r²SCAN run on orthorhombic dinickel silicide (space group Pnma), Co₂Si-type phase, lattice parameters b < a < c, shear deformation in the (010)[001] system with relaxation of the other stresses finished: volume strain εV under 21% applied shear strain = 1.2 %, volume strain εV under 24.5% applied shear strain = 1.2 %
GGA-PBEsol run on MoSi2 (space group I4/mmm), antisite disorder, long-range order parameter 0.76, where 1 is ordered and 0 random, begun with parallel moments (remark: relaxed without spin) finished: typical Mo–Mo nearest-neighbor distance = 3.00 Å, typical nearest-neighbor distance from Mo to Si = 2.53 Å, typical Si–Si nearest-neighbor distance = 2.52 Å
r²SCAN run on oxygen vacancy (V_O) in the vicinity of the SiO₂/Si(001) interface, 0.1 Å into the Si from interface 1, total charge 0, reaction: Si-Si + HF → Si-F + H-Si (remark: one path at one site in one model; not checked against measurements) finished: Ea,fwd = 1.42 eV, barrier height for the reverse reaction = 1.99 eV, energy difference between final and initial states, E_f − Ei = -0.57 eV
r2SCAN+rVV10 run on hydroxylated α-cristobalite SiO₂(101) (single silanols, 4.9 OH/nm²), band of the Si-O stretch of O bonded to Hf and Si (mixed with the Hf-O stretch of O bonded to Hf and Si; one mode per cell) at the reacting site before the step O-HfI3* + H2S → O-HfI2(SH)* + HI (earlier: HfI4 binds at O-H and loses I as HI), in-plane cell area of 1.6 nm² (remark: such values missed their lab check in r2SCAN+rVV10) finished: vibrational frequency in the harmonic approximation = 1018 cm⁻¹, harmonic wavenumber ν̃ of the deuterated analogue (D instead of H) = 1019 cm⁻¹
PBEsol on HSE06 geometries run on 4H-carborundum, Ti-C pair (Ti_Si–C_Si), 4H polytype, charge -1, spin 1/2, on the quasi-cubic site of Si and the quasi-cubic site of Si, about C1 symmetry, nucleus: C with 4 C at 1.60 to 1.68 Å, part of the defect, 3.1 Å from the atom with the most spin finished: isotropic HFCC for ¹³C = 121 MHz, anisotropic ¹³C HFC A_aniso (A∥ = A_iso + 2A_aniso) = 1.50 MHz, site spin magnetisation (Voronoi-cell integration) = 0.032 electrons
PBEsol on HSE06 geometries run on baddeleyite-type hafnium(IV) oxide, Br dopant on an O site (Br_O), charge 0, spin 1/2, on the O site with 3 Hf at a mean 2.08 Å, about C1 symmetry, nucleus: Hf with 7 O at 2.05 to 2.26 Å, 5.48 Å from the atom with the most spin (remark: hardly checked against measurements for such a metal; the orbital term is left out, and may be large; the isotropic part lacks core polarization) finished: isotropic hyperfine coupling constant of ¹⁷⁷Hf = 14.3 MHz, dipolar ¹⁷⁷Hf hyperfine coupling constant T (A∥ = a_iso + 2T) = -0.35 MHz
DD-r2SCAN run on rhombohedral LaAlO3 (space group R-3c), Mn on Al's site, net spin 3 μB at charge +1 and 4 μB at charge 0 finished: generalised configuration coordinate offset ΔQ between the +1 and 0 charge states = 2.35 amu^½ Å, maximum displacement of any atom between the q = +1 and q = 0 geometries = 0.18 Å
HSE run on anatase TiO2 (space group I41/amd), Co on Ti's site, charge -2, spin 3/2, about C2 symmetry, nucleus: O with 2 Ti at 1.83 to 1.91 Å and 1 Co at 2.03 Å, 2.03 Å from the atom with the most spin, mean of 2 alike finished: isotropic ¹⁷O HFCC = -15.4 MHz, anisotropic ¹⁷O hyperfine coupling constant b (A∥ = a + 2b) = -1.78 MHz, CQ(¹⁷O) = -0.94 MHz, η_EFG = 0.17, site spin magnetisation (Voronoi-cell integration) = 0.027 electrons, s-orbital spin population in the atom's PAW sphere = 0.005 electrons